{"compound": "hexagonal GaN", "system": "Sr_Ga defect, charge 0, spin 1/2, about Cs symmetry, nucleus: Ga with 4 N at 1.93 to 1.95 Å, 3.29 Å from the atom with the most spin", "method": "HSE06", "remark": "the isotropic part lacks core polarization", "gallium-69 hyperfine parameter along the principal axis of weakest coupling [MHz]": -5.93, "intermediate-magnitude principal value of the ⁶⁹Ga hyperfine tensor [MHz]": -7.33, "gallium-69 hyperfine parameter along the principal axis of strongest coupling [MHz]": -7.90}
{"compound": "monoclinic Ga2O3", "system": "(Zn_Ga–Al_Ga) defect complex, charge 0, spin 1/2, on the Ga site with 4 O at a mean 1.84 Å and the Ga site with 6 O at a mean 2.00 Å, about C1 symmetry, nucleus: Ga with 4 O at 1.81 to 1.91 Å, 1.91 Å from the atom with the most spin", "method": "HSE06", "remark": "the isotropic part lacks core polarization", "gallium-69 hyperfine parameter along the principal axis of weakest coupling [MHz]": -63.3, "intermediate-magnitude principal value of the ⁶⁹Ga hyperfine tensor [MHz]": -65.0, "gallium-69 hyperfine parameter along the principal axis of strongest coupling [MHz]": -67.6}
{"compound": "zinc-blende GaP", "system": "(Zn_Ga–O_P) defect complex, charge -1, spin 1/2, about Cs symmetry, nucleus: Ga with 4 P at 2.35 to 2.37 Å, 3.92 Å from the atom with the most spin, mean of 2 alike", "method": "HSE06", "remark": "this charge is never the stable one; the isotropic part lacks core polarization", "gallium-69 hyperfine parameter along the principal axis of weakest coupling [MHz]": 139, "intermediate-magnitude principal value of the ⁶⁹Ga hyperfine tensor [MHz]": 141, "gallium-69 hyperfine parameter along the principal axis of strongest coupling [MHz]": 157}
{"compound": "zinc-blende GaAs", "system": "(Se_As–N_As) defect complex, charge 0, spin 1/2, about Cs symmetry, nucleus: Ga with 4 As at 2.45 to 2.47 Å, 4.31 Å from the atom with the most spin, mean of 2 alike", "method": "HSE06", "remark": "this charge is never the stable one; the cell is far too small for this state; rough, as it's sensitive to the k-mesh; the isotropic part lacks core polarization", "gallium-69 hyperfine parameter along the principal axis of weakest coupling [MHz]": 188, "intermediate-magnitude principal value of the ⁶⁹Ga hyperfine tensor [MHz]": 190, "gallium-69 hyperfine parameter along the principal axis of strongest coupling [MHz]": 199}